Calculated properties

r2SCAN+U gives CaFeO2Cl (C2/m) a rms displacement at 298 K (O, a) of 0.082 Å, a rms displacement at 298 K (O, b) of 0.080 Å, a rms displacement at 298 K (O, c) of 0.097 Å, a rms displacement at 298 K (Cl, a) of 0.108 Å, a rms displacement at 298 K (Cl, b) of 0.130 Å and a rms displacement at 298 K (Cl, c) of 0.110 Å.